DFT results

Q: What does r2SCAN give for a Ga atom (bonded to 4 O at 1.79 to 1.91 Å) in a-InGaO (In:Ga = 1:5) (pristine, quenched model 8) (remark: such values missed their lab check; a learned potential made the glass)?
A: The ⁷¹Ga quadrupole coupling constant (C_Q) is -20.6 MHz and the η_Q is 0.48.

Task: estimate the r2SCAN result for a Ga atom (bonded to 5 O; 3.71 Å from the defect) at an O vacancy (charge 0; the missing O was bonded to 1 In and 2 Ga; nearest metals In at 1.7 Å, Ga at 1.8 Å, Ga at 2.8 Å, Ga at 3.1 Å and In at 3.3 Å) in a-InGaO (In:Ga = 1:2) (remark: such values missed their lab check; a learned potential made the glass; includes a lasting rearrangement of the glass).
Answer: ⁷¹Ga quadrupole coupling constant (C_Q) 24.9 MHz and η_Q 0.04

Q: What does LAK on r²SCAN geometries give for a Ga atom (bonded to 4 O; to 5 O without the defect; 2.71 Å from the defect) at interstitial H (charge -1; as H on metal; nearest metals Ga at 1.6 Å, Ga at 2.6 Å, Ga at 2.7 Å, Ga at 2.8 Å and Zn at 2.9 Å) in amorphous Ga-Zn oxide (Ga:Zn = 5:1) (remark: such values missed their lab check; a learned potential made the glass; usually not the lowest form at this charge)?
A: The ⁷¹Ga quadrupole coupling constant (C_Q) is 20.1 MHz.